Calculated properties

Calculations on methanol vapor adsorbed on unpassivated Ru(10-10) (coverage 1.09 × 10¹⁴ cm⁻², molecular state) with r²SCAN+rVV10 yield a shortest bond from adsorbate O to surface Ru of 2.21 Å, a largest change in C-O bond length on adsorption of 0.021 Å, a largest change in O-H bond length on adsorption of 0.011 Å and a largest change in C-H bond length on adsorption of 0.006 Å.
Calculations on a Zn atom (bonded to 5 O; 3.70 Å from the defect) at an O vacancy holding one H (charge +1; as H on metal; the missing O was bonded to 5 Zn; nearest metals Zn at 1.9 Å, Zn at 2.0 Å, Zn at 2.1 Å, Zn at 2.4 Å and Zn at 2.5 Å) in amorphous In-Zn oxide (In:Zn = 1:2) with HSE06 on r²SCAN geometries (remark: such values missed their lab check; a learned potential made the glass) yield a quadrupole coupling C_Q of ⁶⁷Zn of -33.4 MHz.
With rev-vdW-DF2, we obtain for the band of the up-and-down vibration of H bonded to three Mo (mixed with the in-plane vibration of H bonded to three Mo; 2 modes per cell) at the reacting site after the step H2 → H* + H* (H2 dissociates at a bond to H) on bare molybdenum (110) substrate (cell area 1.1 nm²) (remark: not checked against measurements; the product may have lower forms) an infrared intensity (per cell, field normal to the surface) of 0.8 km/mol.
Calculations on an O vacancy holding one H in amorphous In-La oxide (In:La = 5:1) with HSE06 (relaxed in HSE06) (remark: a learned potential made the glass; not checked against measurements) yield a standard deviation over sites of the reaction energy per H of filling the vacancy from H2 gas (charge 0 when empty and +1 when filled, Fermi level at the conduction band minimum) of 0.30 eV and a standard deviation over sites of the reaction energy per H of filling the vacancy from H2 gas (charge +2 when empty and +1 when filled, Fermi level at the conduction band minimum) of 0.15 eV.
Calculations on an In atom (bonded to 5 O; 3.37 Å from the defect) at an O vacancy with one H 4.1 Å away (charge -1; as H on metal; the missing O was bonded to 3 In and 1 Ga; the metals nearest to the vacant site are In at 1.6 Å, In at 1.7 Å, In at 2.5 Å, In at 3.3 Å and In at 3.4 Å) in non-crystalline In–Ga–Zn oxide with [In]:[Ga]:[Zn] = 4:1:1 with r2SCAN meta-GGA (remark: not checked against measurements; a learned potential made the glass; it may ionize in a larger cell; metals trap two of the electrons, and in HSE06 such forms are almost never as stable as charge +1; without the cell's charged background, about 0.2 eV higher per unit of positive charge; with the core hole its sign may differ) yield an initial-state In 1s binding-energy shift (relative to its element's mean in the defect-free film) of -0.03 eV and an initial-state In 1s binding-energy shift (relative to the same atom without the defect) of -0.10 eV.
With DFT (PBEsol), we obtain for randomly placed Si vacancies in TiSi in Pnma (12.0 per 100 lattice sites, or 24% of the Si sites, begun with parallel moments) (remark: the lattice partly rebuilt itself on relaxing; a cell changed shape, which a film might not allow; not fully relaxed; relaxed without spin) a root-mean-square displacement of the atoms from their lattice sites of 0.25 Å and a largest principal strain against the perfect crystal at equal volume (in any cell, uncertain by up to 2 points) of 5.7 %.
With HSE06 on r²SCAN geometries, we obtain for a Zn atom (bonded to 5 O; 3.99 Å from the defect) at an O vacancy (charge 0; the missing O was bonded to 3 Ga and 1 Zn; nearest metals Ga at 1.4 Å, Ga at 1.8 Å, Ga at 2.4 Å, Zn at 2.5 Å and Ga at 3.7 Å) in non-crystalline In–Ga–Zn oxide with [In]:[Ga]:[Zn] = 1:4:1 (remark: such values missed their lab check; a learned potential made the glass) a quadrupole coupling C_Q of ⁶⁷Zn of 16.2 MHz.
Calculations on an intermediate complex in the gas-phase insertion reaction of WO2Cl2 with GeH2 forming WO2(GeH2Cl)Cl (singlet spin state, old bonds retained alongside the new) with ωB97M-V//ωB97X-D3(BJ) (remark: not checked against measurements) yield an enthalpy at 298 K relative to the separated reactants of -122.0 kJ/mol.
With r2SCAN meta-GGA, we obtain for Sn on C's site next to interstitial C in C in Fd-3m (charge +1, Cs symmetry, further mode above the host's phonon bands: the 2nd highest of 4 calculated, largest on a C with 4 C as neighbours) (remark: the defect has a further local mode, which wasn't calculated) a harmonic wavenumber of 1446 cm-1.
Calculations on the point defect Sb_Te in zinc telluride (charge state -1) with HSE06 hybrid DFT yield an on-site force constant of Sb (in any direction) of 10.3 eV/Å².
Calculations on H-covered Nb(110) at a coverage of 4.3 H atoms/nm², starting from the clean surface (0.92 nm² surface cell) with rev-vdW-DF2//r²SCAN+rVV10 (remark: r2SCAN+rVV10 missed its lab check on level shifts) yield a work function of 4.64 eV and a change in work function from the unmodified surface of -0.08 eV.
With r²SCAN on HSE06 geometries, we obtain for a nearest-neighbor Ti_Hf–F_O pair in ordered Hf0.5Zr0.5O2 in Pc (polar orthorhombic phase, Hf and Zr in alternate (001) planes, charge 0, spin 1/2, on the O site with 2 Hf and 1 Zr at a mean 2.11 Å, about C1 symmetry, nucleus: Zr with 7 O at 2.04 to 2.25 Å, 3.35 Å from the atom with the most spin) a net spin on the atom (in its Voronoi cell) of 0.006 electrons.